Calculated properties

PBEsol gives triclinic bismuth niobate (remark: doubtful) a mh* (harmonic average over directions) of 1.269 m₀.
r2SCAN predicts that MgC₂ (magnesium acetylide) (P4₂/mnm, #136) (+1.5% biaxial strain in the (110) plane) has a mh* (harmonic average over directions) of 1.514 m₀, an energy difference ΔE with respect to the unstrained lattice of 3.332 meV atom⁻¹ and a ⟨σ∥⟩ (tension positive) of 2.788 GPa.